Simulation summary

Task: estimate the PBE0-D3(BJ)/SMD//B3LYP-D4 result for the aqueous reaction H3PO4 + Si(OH)3(OSiH3) → H2O + Si(OH)2(OSiH3)(OP(O)(OH)2) (undissociated molecules at 1 mol/L in pure water, no explicit solvent) (remark: checked against only a few measurements).
Answer: Gibbs energy of reaction at 25 °C 7.1 kJ/mol

Task: estimate the B2GP-PLYP-D3(BJ)//ωB97X-D3(BJ) result for dissociative electron attachment to gas-phase SnCl<sub>3</sub>(OAc) yielding Cl⁻ and SnCl<sub>2</sub>(OAc) (remark: not checked against measurements).
Answer: thermochemical threshold energy at 0 K -0.04 eV

Task: estimate the optB88-vdW//rev-vdW-DF2 result for the *Al(CH<sub>3</sub>CH(CH<sub>2</sub>)CH<sub>3</sub>)2 + *ScCl<sub>3</sub> → *Al(CH<sub>3</sub>CH(CH<sub>2</sub>)CH<sub>3</sub>)2Cl + *ScCl<sub>2</sub> step over the Al–Sc-terminated Al<sub>3</sub>Sc (111) facet (remark: the same calculation in rev-vdW-DF2 missed its lab check).
Answer: activation barrier from the separately adsorbed reactants 1.07 eV

Q: What does r2SCAN+rVV10 give for imidazole adsorbed on bare Ru(0001) (coverage 0.99 per nm², intact)?
A: The net Bader charge on the adsorbate is -0.41 e and the work function change on adsorption is -1.07 eV.